ordered Sr$_{0.5}$Ca$_{0.5}$Ag$_{2}$Al$_{2}$ (Imma)
functional: BEEF-vdW
remark: doubtful: it includes the strain energy of another functional's geometry
SrAg$_{2}$Al$_{2}$–CaAg$_{2}$Al$_{2}$ mixing energy (P4/nmm endmembers as reference): 0.535 meV atom⁻¹